Simulation summary

Calculations on BaRhSnGe$_{2}$ in I4mm with DFT (PBEsol) yield a bulk modulus of 83 GPa.